{"compound": "*SiBr2I → *SiBrI + *Br on Mo5Si3(110) (Si-terminated)", "method": "rev-vdW-DF2", "remark": "not checked against measurements", "reaction energy for separately adsorbed reactants and products [eV]": -0.87}
{"compound": "germanium", "space_group": "Fd-3m", "system": "constant hydrostatic P = −2 GPa, (111)[11-2] shear, other σij relaxed, stress and strain referenced to the state under P alone", "method": "DFT-r2SCAN", "enthalpy of deformation (42% strain in shear) [meV/atom]": 315.3}
{"compound": "amorphous In-Ga-Zn-O (In:Ga:Zn = 1:3:2)", "system": "Zn atom (bonded to 4 O at 1.92 to 2.18 Å), no defects, quench #4", "method": "r2SCAN with semicore states", "remark": "such values missed their lab check; a learned potential made the glass", "⁶⁷Zn NQCC (C_Q) [MHz]": 35.5}
{"compound": "4H-silicon carbide", "space_group": "P63mc", "system": "arsenic-fluorine pair (As_Si–F_i), most stable geometry for each charge state", "method": "DFT-r2SCAN", "remark": "the pair may not be bound; not checked against measurements", "ΔV_rel (q = +2, EF = EV) [Å3]": 12.5, "relaxation volume in charge state +2 with the Fermi level at the conduction band minimum [Å3]": 13.2, "sensitivity of the defect formation energy to biaxial tensile strain in the (001) plane, charge state +2, electron chemical potential at the VBM [meV/%]": -191, "strain derivative of the defect formation energy for uniaxial stress along [100] (tensile strain positive), charge state +2, EF at the VBM, minimum over defect orientations [meV/%]": -78, "maximum strain derivative of the defect formation energy over orientations, uniaxial tension along [100], charge state +2, Fermi level at the VBM [meV/%]": -74}
{"compound": "amorphous In-Ga-Zn oxide (In:Ga:Zn = 2:2:1)", "system": "O atom (bonded to 1 In and 2 Ga at 1.85 to 2.42 Å), defect-free, quenched sample 8", "method": "DFT-r2SCAN", "remark": "such values missed their lab check; a learned potential made the glass", "electric quadrupole coupling constant C_Q of the O-17 nucleus [MHz]": 3.40, "electric-field-gradient (EFG) asymmetry η": 0.39}
{"compound": "A15 Nb3Rh", "system": "r2SCAN-optimized geometry", "method": "r2SCAN + Boltzmann transport with a constant mean free path", "remark": "not checked against measurements", "orbital MR (B ⊥ I, Bλ = 100 T nm, three-axis average) [%]": 1.7, "orbital MR (B ⊥ I, Bλ = 1000 T nm, three-axis average) [%]": 29, "orbital LMR at B × MFP = 100 T nm (mean of three axes) [%]": 0.89, "orbital LMR at B × MFP = 1000 T nm (mean of three axes) [%]": 7.7}
{"compound": "cubic indium oxide", "system": "chromium incorporated on the indium sublattice, indium site having 6 oxygen neighbours, mean distance 2.19 Å, excess of spin-up over spin-down worth 2 μB at charge +1 and 3 μB at charge 0, charge 0 relaxed to a metastable form", "method": "DD-r2SCAN", "remark": "the host also self-traps holes; such values missed their lab check", "luminescence band width at 0 K for capture of a hole by the defect with charge 0 [eV]": 0.50}
{"compound": "amorphous In-Ga-Zn-O (In:Ga:Zn = 3:2:1)", "system": "O atom (bonded to 3 In and 1 Zn at 1.93 to 2.27 Å), no defects, quench #1", "method": "LAK on r2SCAN geometries", "remark": "such values missed their lab check; a learned potential made the glass", "electric quadrupole coupling constant C_Q of the O-17 nucleus [MHz]": 1.74}